{"compound": "amorphous W₆₄B₂₀N₁₆ with one W atom replaced by P", "system": "mean over sites", "method": "PBEsol on r2SCAN geometries", "remark": "not checked against measurements; a learned potential made the glass; some hops don't start from their lowest state; some hops differ from the host atom's; only 2 sites gave a value; sites were chosen for an easy hop of the host's atom", "binding energy with an adjacent tungsten vacancy, positive when binding is favorable [eV]": -0.08, "vacancy-hop activation energy relative to W self-diffusion (migration barrier difference minus binding energy) [eV]": -0.51}
{"compound": "thermal atomic layer deposition of Al₃Ti from Ti(C₆H₆)₂ followed by Al(CH₃)₃ on the Al-terminated Al₃Ti(110) surface", "system": "doses: 10 Pa for 2 s then 100 Pa for 10 s, with 5 s purges", "method": "a mean-field microkinetic model on r2SCAN+rVV10//rev-vdW-DF2 (worse than guessing on published processes)", "remark": "this model missed its lab check; the model has no sink for the precursor's carbon, so any that stays limits growth; saturation is unsure, as dense layers rebuild the surface; the cycles deposit an excess of the co-reactant's metal, with solid C favoured; the co-reactant alone keeps depositing its own metal; not yet steady", "net Al deposition per ALD cycle at 400 °C [atoms/nm²]": 12}
{"compound": "ordered Hf₀.₅Zr₀.₅O₂", "space_group": "Pc, #7", "system": "(Sr_Hf–Ta_Hf) defect complex, polar orthorhombic phase, Hf and Zr in alternate (001) planes, charge 0, spin 1/2, about C1 symmetry, nucleus: Sr with 8 O at 2.32 to 3.05 Å, part of the defect, 2.33 Å from the atom with the most spin", "method": "DD-PBE0 on HSE06 geometries", "remark": "this charge is never the stable one; the isotropic part lacks core polarization", "isotropic ⁸⁷Sr hyperfine coupling constant [MHz]": -18.7, "b(⁸⁷Sr) (hyperfine convention A∥ = a + 2b) [MHz]": -6.84}
{"compound": "Al₃Ni₂", "space_group": "P3̄m1, #164", "system": "Pᵢ, P takes a site of Al and pushes that atom out, under 1 bar each of PH3 and H2, if no compound forms", "method": "RPBE on rescaled r2SCAN geometries", "remark": "not checked against measurements", "common logarithm of the equilibrium P-to-host atom ratio in solid solution at 100 °C": -13.3, "common logarithm of the equilibrium P-to-host atom ratio in solid solution at 400 °C": -7.0, "common logarithm of the equilibrium P-to-host atom ratio in solid solution at 800 °C": -3.9}
{"compound": "rock salt ZnO with Y on 12.5% of the cation sites and compensating vacancies on 6.25% of the cation sites", "system": "stress-free, one quasi-random Zn39Y6O48 cell", "method": "DFT (r2SCAN)", "remark": "the same calculation in r2SCAN+rVV10 missed its lab check", "energy above the wurtzite phase [meV per formula unit]": 86.9}
{"compound": "(2×1)-reconstructed Ge(100) surface with each dimer atom capped by a single H", "system": "etch step (*Ge)2(*GeH)Ge(NH2) + HCl(g) → (*Ge)2GeCl(NH2) + *GeH2 (HCl breaking the Ge-Ge dimer bond), 1.28 nm² cell", "method": "r2SCAN+rVV10", "new Ge-Cl bond length in the product [Å]": 2.21, "new Ge-H bond length in the product [Å]": 1.52}
{"compound": "IrO₂ (iridium dioxide)", "space_group": "P4₂/mnm, #136", "system": "vacancy-mediated Sb diffusion, on Ir's site, paired with a vacancy of Ir, rich limits set by the pure elements or spontaneous vacancies, ignoring other compounds", "method": "optB86b-vdW on r2SCAN geometries", "remark": "the same calculation in r2SCAN missed its lab check; a structure wasn't relaxed in its final electronic state; diffusion in real samples may be far faster", "Q with thermal equilibrium vacancies (Ir-rich limit) [eV]": 7.47, "Q with thermal equilibrium vacancies (O-rich limit) [eV]": 4.64}
{"compound": "wurtzite-phase Al₀.₆₇Sc₀.₃₃N(0001) layer between two aluminum (111) contacts held at the same potential", "system": "8 cation planes thick, ordered alloy with zigzag chains of the rarer cation, fcc Al strained to fit the film, abrupt single-domain model, polarized from bottom to top, with one N moved from the film's outermost layer into the electrode at the bottom interface, one per 55 Å², neutral cell, planes counted from the interface that the polarization points away from", "method": "r2SCAN+rVV10", "remark": "not checked against measurements; an electrode reconstructed", "out-of-plane polar off-centering of cations relative to anions in cation plane 7 [Å]": 0.50, "out-of-plane polar off-centering of cations relative to anions in cation plane 8 [Å]": 0.55}